the gas-phase abstraction ZrF4 + SiCl3 → ZrF3 + SiCl3F | ωB97X-D3(BJ) | Δ‡S at 298 K and 1 bar (doublet PES, referenced to separated reactants) -166.0 J/(mol K) | ZPE correction to the doublet barrier height measured from the isolated reactants 2.1 kJ/mol
gas-phase abstraction SiH(N(CH3)2)3 + O → SiH(N(CH2)(CH3))(N(CH3)2)2 + OH | ωB97X-D3(BJ) | ΔS_act at 298 K and 1 bar (triplet PES, separated reactants as reference) -105.9 J/(mol K) | change in zero-point energy on going from the free reactants to the triplet transition state -2.2 kJ/mol
AlF3 + SiCl(CH3)3 → AlClF2 + SiF(CH3)3 (gas-phase ligand exchange) | ωB97X-D3(BJ) | ΔS‡ (298 K, 1 bar, singlet path, vs. separated reactants) -163.2 J/(mol K) | vibrational zero-point component of Δ‡H on the singlet PES referenced to the separated reactants 4.3 kJ/mol
Sn(C2H5)2(CH3)2 + Zn(C2H5)2 → Sn(C2H5)3(CH3) + Zn(C2H5)(CH3) (gas-phase ligand exchange) | ωB97X-D3(BJ) | ΔS‡ (298 K, 1 bar, singlet path, vs. separated reactants) -222.6 J/(mol K) | vibrational zero-point component of Δ‡H on the singlet PES referenced to the separated reactants 4.3 kJ/mol